DFT results

Formula  Space group  System  Functional  Remark  Result  observed
orthorhombic tin monoxide  Pmn2_1, no. 31  isolated sheet, 3-layer-thick film  CHGNet 0.3.0+D3(BJ) (machine-learned potential)  -  energy of cleavage 0.35 J m-2  -
orthorhombic CoNiSi2  Pmm2, no. 25  (1 1 0) surface plane, 4.3 Å thin film  GGA-PBEsol  -  mean distance to the closest neighbouring atom 2.287 angstrom; extent of the slab's atomic coordinates along the surface normal 2.328 angstrom; shortest interatomic distance 2.245 angstrom  -
nickel selenide  -  (11-20)-oriented slab, ca. 10 Å thick  PBE+D2  -  workfunction 4.93 eV  -
orthorhombic SiGe3O8  Immm, no. 71  V_Ge^× defect (site 1 of 2), calculated in a cell of 36 atoms  GGA-PBE  -  avg. 1NN radial relaxation around the defect (+ outward, − inward) 0.079 angstrom; max. displacement of host atoms 0.141 angstrom  -
orthorhombic magnesium carbonate  Pnma, no. 62  (1 1 0) surface plane, 4.7 Å thin film  revTPSS  -  ionisation energy 6.77 eV  -
rhombohedral WV6N7  R-3, no. 148  N_i^× defect, 28-atom supercell, elemental reference states  PET-OMat-S (machine-learned potential)  -  formation energy E_f 4.08 eV  -
orthorhombic bismuth selenoiodide  Pnma, no. 62  -  GGA-PBE  -  computed band gap 1.57 eV  optical gap 1.3 eV (light polarised E parallel to c)
Ge3Si3N8  Pm  -  HSE03  -  computed maximum gap around the Fermi energy 4.319 eV; computed HOMO-LUMO gap 4.319 eV  -
rhombohedral Zn2SSe  R3m, no. 160  (11-20) surface plane, 7.8 Å thin film  HSE06@PBE  -  computed minimum direct band gap 3.257 eV  -
monoclinic Pb6S5Se  P2/m, no. 10  (1 1 0) surface plane, 3.7 Å thin film  GGA-PBE  -  ionisation energy 4.36 eV  -
monoclinic cadmium chloride  C2/m, no. 12  In_Cd defect, on 1 of 12 sublattice sites  SevenNet-0+D3(BJ) (machine-learned potential)  -  energy of substitution -0.16 eV  -
Sn2PtS2Se4  Cm  sheet, 2 layers  GGA-PBE  -  computed band gap 0.79 eV  -
orthorhombic Ti2SiGe  Pmmm, no. 47  Ge_Ti^× defect (site 2 of 2), 32-atom supercell, elemental reference states  PET-OMat-S (machine-learned potential)  -  formation energy E_f 1.57 eV  -
orthorhombic Ru2CoNi  Pmmm, no. 47  (1 1 0) surface plane, 6.3 Å thin film  r2SCAN+rVV10  doubtful  workfunction 5.11 eV  -
2H-cadmium iodide  -  isolated sheet, 4-layer-thick film  PBE+D3(BJ)  -  hole conductivity effective mass (directional harmonic mean) 0.603 m₀  -
tetragonal FeNiB2  I-4m2, no. 119  (1 0 0) surface plane, 7.4 Å thin film  GGA-PBE  -  workfunction 4.91 eV  -